Simulation summary

Within DFT (r2SCAN), As substituting for O (site 1 of 2) in ramsdellite TiO2 (space group Pnma) (1 in 16) is found to have a substitution energy of 7.16 eV.